Calculated properties

## AlF5Sn in Immm, no. 71
r²SCAN results
formation energy per atom: -3.17 eV atom⁻¹

## Pd7In in I4/mmm, -3% uniaxial strain along [001]
MACE-MPA-0 (machine-learned potential) results
volume per atom: 16.0 Å^3/atom